With MACE-MPA-0 (machine-learned potential), we obtain for In$_{5}$GaP$_{4}$Sb$_{2}$ (space group C222) (uniaxial strain ∥ [010]: +1%, transverse dimensions constant) a lowest ω$_{opt}$(Γ) (< 0 if imaginary) of 46.56 cm^-1.